Calculated properties

Q: What does HSE06 + transition-state theory with a kT/h prefactor give for O-vacancy defect near the interface of an amorphous Al2O3 film on amorphous In3GaZn2O8 (0.6 Å into the amorphous In3GaZn2O8 from interface 2, total charge +1, reaction: H in the O vacancy → the vacancy + H on a nearby anion) (remark: one path at one site in one model; not checked against measurements)?
A: The order of magnitude, log10(k/s⁻¹), of the forward rate with zero-point vibrational energy correction at 125 °C is -6.1 and the order of magnitude, log10(k/s⁻¹), of the forward rate with zero-point vibrational energy correction at 400 °C is 1.9.

Q: What does LC-ωPBE + transition-state theory with a kT/h prefactor give for a Si dangling bond (backed by two C and one N) near the interface of nitrided SiO2 on 4H-SiC(11-20) (0.6 Å into the 4H-SiC from interface 1, total charge 0, reaction: Si• + H2O → Si-OH + H) (remark: one path at one site in one model; an end point may not be fully relaxed; more than one step, with one saddle converged; not checked against measurements)?
A: The order of magnitude, log10(k/s⁻¹), of the forward rate with zero-point vibrational energy correction at 125 °C is 3.7, the order of magnitude, log10(k/s⁻¹), of the forward rate with zero-point vibrational energy correction at 400 °C is 7.7, the log10(k_rev/s⁻¹) with zero-point energy correction at 125 °C is 0.7 and the log10(k_rev/s⁻¹) with zero-point energy correction at 400 °C is 5.9.

Task: estimate the HISS + transition-state theory with a kT/h prefactor result for a regular Si-O bond near the interface of amorphous SiO2 on amorphous InGaZnO4 (0.4 Å into the amorphous InGaZnO4 from interface 1, total charge 0, reaction: Si-O + H2S → Si-SH + H-O) (remark: one path at one site in one model; not checked against measurements).
Answer: order of magnitude, log10(k/s⁻¹), of the forward rate with zero-point vibrational energy correction at 125 °C -35.7, order of magnitude, log10(k/s⁻¹), of the forward rate with zero-point vibrational energy correction at 400 °C -15.6, log10(k_rev/s⁻¹) with zero-point energy correction at 125 °C -16.0 and log10(k_rev/s⁻¹) with zero-point energy correction at 400 °C -3.9

Task: estimate the r2SCAN+rVV10 + transition-state theory with a kT/h prefactor result for an O vacancy in the near-interface region of SiO2 on strained Si0.75Ge0.25(001) (matched to Si) (2.0 Å into the amorphous SiO2 from interface 1, total charge 0, reaction: Si-Si + H2O → Si-OH + H-Si) (remark: one path at one site in one model; not checked against measurements).
Answer: order of magnitude, log10(k/s⁻¹), of the forward rate with zero-point vibrational energy correction at 125 °C 1.0, order of magnitude, log10(k/s⁻¹), of the forward rate with zero-point vibrational energy correction at 400 °C 6.1, log10(k_rev/s⁻¹) with zero-point energy correction at 125 °C -13.9 and log10(k_rev/s⁻¹) with zero-point energy correction at 400 °C -2.7

Q: What does HISS + transition-state theory with a kT/h prefactor give for a dangling bond on an N atom bonded to two Si and one Ga, near Si3N4/polar-GaN interfaces (1.5 Å into the amorphous Si3N4 from interface 1, the Ga face, (0001), of GaN against Si3N4, total charge 0, reaction: N-H + H′2 → N-H′ + HH′) (remark: one path at one site in one model; not checked against measurements)?
A: The order of magnitude, log10(k/s⁻¹), of the forward rate with zero-point vibrational energy correction at 125 °C is -5.8, the order of magnitude, log10(k/s⁻¹), of the forward rate with zero-point vibrational energy correction at 400 °C is 2.1, the log10(k_rev/s⁻¹) with zero-point energy correction at 125 °C is -5.8 and the log10(k_rev/s⁻¹) with zero-point energy correction at 400 °C is 2.1.

Task: estimate the r2SCAN + transition-state theory with a kT/h prefactor result for threefold-coordinated Si atom bonded to two Si and one O, close to the interface of HfO2/SiO2 on Si(001) (0.5 Å into the Si from interface 4, the lower (001) face of Si against SiO2, total charge 0, reaction: Si-H + NH3 → Si-NH2 + H2) (remark: one path at one site in one model; not checked against measurements).
Answer: order of magnitude, log10(k/s⁻¹), of the forward rate with zero-point vibrational energy correction at 125 °C -18.8 and order of magnitude, log10(k/s⁻¹), of the forward rate with zero-point vibrational energy correction at 400 °C -5.6

Task: estimate the RPBE + transition-state theory with a kT/h prefactor result for an O vacancy near the Si(001)/SiO2 boundary (model no. 2) (1.4 Å into the Si from interface 1, total charge 0, reaction: Si-Si + H2 → Si-H + H-Si) (remark: one path at one site in one model; may include a change elsewhere in the stack; the reactants have a lower arrangement; not checked against measurements).
Answer: order of magnitude, log10(k/s⁻¹), of the forward rate with zero-point vibrational energy correction at 125 °C -12.1 and order of magnitude, log10(k/s⁻¹), of the forward rate with zero-point vibrational energy correction at 400 °C -1.6

Task: estimate the HISS + transition-state theory with a kT/h prefactor result for an O vacancy near the interface of HfO2/SiO2 on Si0.75Ge0.25(001) strained to Si (2.6 Å into the amorphous SiO2 from interface 1, the upper (001) face of Si0.75Ge0.25 against SiO2, total charge 0, reaction: among the atoms of Si-Si + H2, a step that breaks H-H and forms Hf-O, Si-H and Si-H) (remark: one path at one site in one model; a more direct path may be much lower; the reactants have a lower arrangement; not checked against measurements).
Answer: order of magnitude, log10(k/s⁻¹), of the forward rate with zero-point vibrational energy correction at 125 °C -7.5 and order of magnitude, log10(k/s⁻¹), of the forward rate with zero-point vibrational energy correction at 400 °C 1.1

Q: What does r2SCAN + transition-state theory with a kT/h prefactor give for a regular Ge-Ge bond near the interface of nitrided GeO2 on Ge(001) (1.1 Å into the Ge from interface 2, total charge +1, reaction: Ge-H-Ge → Ge-Ge + H on a nearby anion) (remark: one path at one site in one model; not checked against measurements)?
A: The order of magnitude, log10(k/s⁻¹), of the forward rate with zero-point vibrational energy correction at 125 °C is -8.7 and the order of magnitude, log10(k/s⁻¹), of the forward rate with zero-point vibrational energy correction at 400 °C is 0.4.

Q: What does HSE06 + transition-state theory with a kT/h prefactor give for an As_2O≡Ga• centre near the interface of Al2O3 on Ga-terminated GaAs(001) (0.8 Å into the GaAs from interface 1, the upper cation-terminated (001) face of GaAs against Al2O3, total charge 0, reaction: Ga• + H2O → Ga-OH + H) (remark: one path at one site in one model; the released atom ends up bonded, not free; an end point may not be fully relaxed; more than one step, with one saddle converged; not checked against measurements)?
A: The order of magnitude, log10(k/s⁻¹), of the forward rate with zero-point vibrational energy correction at 125 °C is 4.4 and the order of magnitude, log10(k/s⁻¹), of the forward rate with zero-point vibrational energy correction at 400 °C is 8.1.

Task: estimate the r2SCAN+rVV10 + transition-state theory with a kT/h prefactor result for a Si dangling bond (backed by three Si, a model of the Pb1 centre) near the interface of Si4O5N2 on Si(001) (1.0 Å into the Si from interface 2, total charge 0, reaction: Si• + H2 → Si-H + H) (remark: one path at one site in one model; the released atom ends up bonded, not free; the same calculation in HSE06 missed its lab check).
Answer: order of magnitude, log10(k/s⁻¹), of the forward rate with zero-point vibrational energy correction at 125 °C 2.6, order of magnitude, log10(k/s⁻¹), of the forward rate with zero-point vibrational energy correction at 400 °C 7.0, log10(k_rev/s⁻¹) with zero-point energy correction at 125 °C 8.6 and log10(k_rev/s⁻¹) with zero-point energy correction at 400 °C 10.6

Q: What does r2SCAN+rVV10 + transition-state theory with a kT/h prefactor give for an ordinary near-interface As–As bond in Al2O3/In0.5Ga0.5As(001) (As-terminated substrate) (1.2 Å into the In0.5Ga0.5As from interface 2, the lower As-terminated (001) face of In0.5Ga0.5As against Al2O3, total charge 0, reaction: As-As + H2 → As-H + H-As) (remark: one path at one site in one model; a higher saddle may be missing; more than one step, with one saddle converged; not checked against measurements)?
A: The order of magnitude, log10(k/s⁻¹), of the forward rate with zero-point vibrational energy correction at 125 °C is 2.0, the order of magnitude, log10(k/s⁻¹), of the forward rate with zero-point vibrational energy correction at 400 °C is 6.7, the log10(k_rev/s⁻¹) with zero-point energy correction at 125 °C is 1.7 and the log10(k_rev/s⁻¹) with zero-point energy correction at 400 °C is 6.5.

Q: What does HSE06 + transition-state theory with a kT/h prefactor give for O-vacancy defect near the interface of an amorphous Al2O3 film on amorphous InGa3Zn2O8 (1.3 Å into the amorphous Al2O3 from interface 2, total charge 0, reaction: the O vacancy + H2 → 2 H on its cations) (remark: one path at one site in one model; not checked against measurements)?
A: The order of magnitude, log10(k/s⁻¹), of the forward rate with zero-point vibrational energy correction at 125 °C is 10.2, the order of magnitude, log10(k/s⁻¹), of the forward rate with zero-point vibrational energy correction at 400 °C is 11.6, the log10(k_rev/s⁻¹) with zero-point energy correction at 125 °C is -7.1 and the log10(k_rev/s⁻¹) with zero-point energy correction at 400 °C is 1.3.

Q: What does RPBE + transition-state theory with a kT/h prefactor give for O-vacancy defect near the interface of an amorphous Al2O3 film on amorphous SiO2 (1.2 Å into the amorphous Al2O3 from interface 1, total charge 0, reaction: the O vacancy + H2 → 2 H on its cations) (remark: one path at one site in one model; not checked against measurements)?
A: The order of magnitude, log10(k/s⁻¹), of the forward rate with zero-point vibrational energy correction at 125 °C is 7.9, the order of magnitude, log10(k/s⁻¹), of the forward rate with zero-point vibrational energy correction at 400 °C is 10.2, the log10(k_rev/s⁻¹) with zero-point energy correction at 125 °C is -19.9 and the log10(k_rev/s⁻¹) with zero-point energy correction at 400 °C is -6.3.

Task: estimate the HISS + transition-state theory with a kT/h prefactor result for O-vacancy defect near the interface of an amorphous HfO2 film on amorphous InGaZnO4 (1.1 Å into the amorphous HfO2 from interface 1, total charge +1, reaction: H in the O vacancy → the vacancy + H on a nearby anion) (remark: one path at one site in one model; an end point may not be fully relaxed; may include a change elsewhere in the stack; not checked against measurements).
Answer: order of magnitude, log10(k/s⁻¹), of the forward rate with zero-point vibrational energy correction at 125 °C -22.8 and order of magnitude, log10(k/s⁻¹), of the forward rate with zero-point vibrational energy correction at 400 °C -8.0

Task: estimate the HSE06 + transition-state theory with a kT/h prefactor result for O-vacancy defect near the interface of an amorphous HfO2 film on amorphous In2O3 (1.3 Å into the amorphous In2O3 from interface 1, total charge +1, reaction: H in the O vacancy → the vacancy + H on a nearby anion) (remark: one path at one site in one model; may include a change elsewhere in the stack; not checked against measurements).
Answer: order of magnitude, log10(k/s⁻¹), of the forward rate with zero-point vibrational energy correction at 125 °C -4.9 and order of magnitude, log10(k/s⁻¹), of the forward rate with zero-point vibrational energy correction at 400 °C 2.6